Computed values

We ran r2SCAN on TlCdCrCl6 [P312] and found that its formation energy from the elements is -1.40 eV atom⁻¹.
We ran LDA on Cu2Ag4Au2Al [Cm, monoclinic] (remark: doubtful: it includes the strain energy of another functional's geometry) and found that its formation energy from the elements is -0.04 eV atom⁻¹.
We ran optB88-vdW on HfSb2 [I4/mcm, tetragonal] (remark: doubtful: it includes the strain energy of another functional's geometry) and found that its formation energy from the elements is -0.34 eV atom⁻¹.
We ran LDA on FeNi2O4 [Fd-3m, cubic] (remark: doubtful: it includes the strain energy of another functional's geometry) and found that its formation energy from the elements is -1.25 eV atom⁻¹.
When CrAsSe [P213, cubic] is calculated with r2SCAN, the formation energy from the elements is -0.52 eV atom⁻¹.
We ran HSE06 on Ca3N2 [P-3m1, trigonal] and found that its formation energy from the elements is -0.65 eV atom⁻¹. When Ca3N2 (Ia-3) is measured, the formation enthalpy is -436 kJ/mol (298 K).
When Hf2TiN2 [C2/m, monoclinic] is calculated with r2SCAN, the formation energy from the elements is -1.68 eV atom⁻¹.
We ran PET-OMat-S (machine-learned potential) on Ni3Si [Pm-3m, cubic] and found that its formation energy from the elements is -0.45 eV atom⁻¹. Experimentally, Ni3Si (Pm-3m) has a formation enthalpy of -149 kJ/mol (298 K).
We ran PBEsol on Mg5Hf3 [P4/mmm, tetragonal] and found that its formation energy from the elements is 0.02 eV atom⁻¹.
We ran PBEsol on Ti2CoIrRh2 [P2/c] and found that its formation energy from the elements is -0.61 eV atom⁻¹.
When HfTiPt2Se6Te2 [P1, triclinic] is calculated with rVV10 (remark: doubtful: it relaxed to a cell whose proportions differ from the given one's by over 8%), the formation energy from the elements is -0.64 eV atom⁻¹.
When Zr2TiO6 [P42/mnm, tetragonal] is calculated with HSE06, the formation energy from the elements is -3.41 eV atom⁻¹.
When LaY3In2 [Pmc21, orthorhombic] is calculated with PBEsol, the formation energy from the elements is -0.41 eV atom⁻¹.
We ran PBEsol on Ti6Mo2AlCo3 [Cmmm, orthorhombic] and found that its formation energy from the elements is -0.30 eV atom⁻¹.
We ran MACE-MPA-0+D3(BJ) (machine-learned potential) on PbZnTe2 [R3m] and found that its formation energy from the elements is -0.16 eV atom⁻¹.
We ran LDA on Hf3S4SeTe [Cm, monoclinic] (remark: doubtful: it includes the strain energy of another functional's geometry) and found that its formation energy from the elements is -1.47 eV atom⁻¹.
When Hg2InSe [C2/m, monoclinic] is calculated with PBEsol, the formation energy from the elements is -0.18 eV atom⁻¹.
When Zr2WCrMo2 [C2/m, monoclinic] is calculated with PET-OMat-S (machine-learned potential), the formation energy from the elements is -0.10 eV atom⁻¹.
We ran PBEsol on Ca5PdAu4 [P4/mmm, tetragonal] and found that its formation energy from the elements is -0.72 eV atom⁻¹.
When MgCdSTe [Pmc21, orthorhombic] is calculated with r2SCAN, the formation energy from the elements is -1.00 eV atom⁻¹.
We ran PBEsol on BaTeSe [Imm2] and found that its formation energy from the elements is -1.29 eV atom⁻¹.
When Ba2Pd6SiAs [R-3m, rhombohedral] is calculated with r2SCAN, the formation energy from the elements is -0.74 eV atom⁻¹.
When Pb3CdS4 [Imm2, orthorhombic] is calculated with optB86b-vdW (remark: doubtful: it includes the strain energy of another functional's geometry), the formation energy from the elements is -0.60 eV atom⁻¹.
When DyTi2In3Ga [Fmm2, orthorhombic] is calculated with PET-OMat-S (machine-learned potential), the formation energy from the elements is -0.32 eV atom⁻¹.